DFT results

We ran r2SCAN on BaPt5In2 [Imm2, orthorhombic] and found that its density is 13.69 g/cm³, its energy above competing phases is 19 meV/atom, its cohesive energy is 5.07 eV/atom and its states at Fermi level is 0.42 per eV per atom.

We ran r2SCAN on Y2CoTi2N5 [Cm] and found that its density is 5.96 g/cm³, its energy above competing phases is 55 meV/atom, its cohesive energy is 6.17 eV/atom and its states at Fermi level is 0.09 per eV per atom.

We ran r2SCAN on ZnRh2O5 [Cc] and found that its density is 6.89 g/cm³, its energy above competing phases is 94 meV/atom, its cohesive energy is 4.35 eV/atom and its states at Fermi level is 0.35 per eV per atom.

When NiBTe3 [I4/mmm, tetragonal] is calculated with r2SCAN+rVV10, the density is 6.25 g/cm³, the energy above competing phases is 364 meV/atom, the cohesive energy is 3.53 eV/atom and the states at Fermi level is 0.58 per eV per atom.

When Th2IrCd [Cmcm, orthorhombic] is calculated with r2SCAN, the density is 11.91 g/cm³, the cohesive energy is 5.49 eV/atom and the states at Fermi level is 0.844 per eV per atom.

We ran r2SCAN on MnCo3Ni4Ge4 [P-3m1, trigonal] and found that its density is 8.81 g/cm³, its energy above competing phases is 67 meV/atom, its cohesive energy is 4.48 eV/atom and its states at Fermi level is 0.42 per eV per atom.

When RbTiTe2 [R-3m] is calculated with r2SCAN+rVV10, the density is 5.17 g/cm³, the energy above competing phases is 41 meV/atom, the cohesive energy is 3.71 eV/atom and the states at Fermi level is 0.39 per eV per atom.

When TiNi4P2 [P42/mnm] is calculated with r2SCAN, the density is 7.10 g/cm³, the energy above competing phases is 14 meV/atom, the cohesive energy is 5.01 eV/atom and the states at Fermi level is 0.73 per eV per atom.

When CuRuO5 [P21/c, monoclinic] is calculated with r2SCAN+rVV10, the density is 5.72 g/cm³, the energy above competing phases is 157 meV/atom and the cohesive energy is 4.23 eV/atom.

We ran r2SCAN on La3Si3Sb [P2/m, monoclinic] and found that its density is 5.25 g/cm³, its energy above competing phases is 80 meV/atom, its cohesive energy is 4.96 eV/atom and its states at Fermi level is 0.41 per eV per atom.

We ran r2SCAN on Ba2Sc2Se5 [Pnna, orthorhombic] and found that its density is 4.86 g/cm³, its energy above competing phases is 102 meV/atom and its cohesive energy is 4.83 eV/atom.

When Co13Ni10B6 [Fm-3m] is calculated with PBEsol, the density is 8.63 g/cm³, the energy above competing phases is 48 meV/atom and the states at Fermi level is 1.00 per eV per atom.